Calculated properties

r2SCAN meta-GGA run on Pd2Ge (Pnma, No. 62) finished: average Bader volume of Pd = 16.3 Å3, average Bader volume of Ge = 13.0 Å3
r2SCAN+rVV10 run on La4GeSbSe2 (P2/m, No. 10) finished: average Bader volume of La = 23.9 Å3, average Bader volume of Ge = 37.4 Å3, average Bader volume of Sb = 41.7 Å3, average Bader volume of Se = 35.1 Å3
r2SCAN+rVV10 run on Cs4AgI2Cl (P2/m, No. 10) finished: average Bader volume of Cs = 42.4 Å3, average Bader volume of Ag = 54.2 Å3, average Bader volume of I = 63.5 Å3, average Bader volume of Cl = 42.7 Å3
r2SCAN+rVV10 run on Nb4SiTe4 (Pbam, No. 55) finished: average Bader volume of Nb = 15.2 Å3, average Bader volume of Si = 14.8 Å3, average Bader volume of Te = 40.0 Å3
r2SCAN+rVV10 run on C4H14Br4N2Pd (P21/c) finished: average Bader volume of N = 12.6 Å3, average Bader volume of H = 4.8 Å3, average Bader volume of Pd = 17.8 Å3, average Bader volume of C = 8.2 Å3, average Bader volume of Br = 34.2 Å3
r2SCAN+rVV10 run on TaPCl10 (P-1, No. 2) finished: average Bader volume of Ta = 10.7 Å3, average Bader volume of P = 5.8 Å3, average Bader volume of Cl = 29.3 Å3
r2SCAN meta-GGA run on PbZrO3 (Imma, No. 74) finished: average Bader volume of Pb = 20.3 Å3, average Bader volume of Zr = 9.9 Å3, average Bader volume of O = 13.5 Å3
r2SCAN meta-GGA run on Sc4Ir5In (P4/mmm, No. 123) finished: average Bader volume of Sc = 9.4 Å3, average Bader volume of Ir = 22.9 Å3, average Bader volume of In = 14.2 Å3
r2SCAN meta-GGA run on Ti3Co4In (P4/mmm, No. 123) finished: average Bader volume of Ti = 9.8 Å3, average Bader volume of Co = 15.7 Å3, average Bader volume of In = 17.0 Å3
r2SCAN+rVV10 run on Cs2RbIrBr6 (Fm-3m, No. 225) finished: average Bader volume of Cs = 42.1 Å3, average Bader volume of Rb = 25.1 Å3, average Bader volume of Ir = 16.2 Å3, average Bader volume of Br = 38.6 Å3
r2SCAN meta-GGA run on YTaFe4 (F-43m) finished: average Bader volume of Y = 13.5 Å3, average Bader volume of Ta = 18.4 Å3, average Bader volume of Fe = 14.5 Å3
r2SCAN+rVV10 run on BiAlS3 (P21/c, No. 14) finished: average Bader volume of Bi = 25.5 Å3, average Bader volume of Al = 5.0 Å3, average Bader volume of S = 29.0 Å3
r2SCAN meta-GGA run on AuTa2S4 (Imm2) finished: average Bader volume of Au = 30.5 Å3, average Bader volume of Ta = 13.0 Å3, average Bader volume of S = 22.8 Å3
r2SCAN+rVV10 run on YMnInSe3 (P21/m, No. 11) finished: average Bader volume of Y = 15.2 Å3, average Bader volume of Mn = 13.7 Å3, average Bader volume of In = 31.6 Å3, average Bader volume of Se = 34.9 Å3
r2SCAN meta-GGA run on ScHfN (P3m1, No. 156) finished: average Bader volume of Sc = 11.9 Å3, average Bader volume of Hf = 22.1 Å3, average Bader volume of N = 13.2 Å3
r2SCAN+rVV10 run on In2(BF4)F (Cm, No. 8) finished: average Bader volume of In = 24.6 Å3, average Bader volume of B = 1.0 Å3, average Bader volume of F = 15.8 Å3